Simulation summary

1. model SiOCH: methylated a-SiO2, 2.8 Si-CH3 nm⁻², 1.4 OH nm⁻², RuO4 adsorbed on a full inhibitor layer of 1,3-dimethylimidazol-2-ylidene (bound by IMe + H* → C5H9N2*; 0.7 per nm²), 1.45 nm² cell, gas at 10 Pa: transition-state theory on r2SCAN+rVV10 (remark: not checked against measurements; one patch of a glass that a learned potential made; the slab may have a lower form; with estimated vibrations) log10 of the equilibrium fractional coverage by the intact molecule, ignoring reactions (250 °C) -7.5
2. clean (110) facet of Mo, Mo(C6H6)2 adsorbed on a full inhibitor layer of aniline (bound by aniline → C6H6N* + ½ H2; 2.6 per nm²), less one molecule per cell,, 1.54 nm² cell, gas at 10 Pa: transition-state theory on rev-vdW-DF2//r2SCAN+rVV10 (remark: not checked against measurements; a structure isn't fully relaxed; with estimated vibrations) log10 of the equilibrium fractional coverage by the intact molecule, ignoring reactions (250 °C) -0.1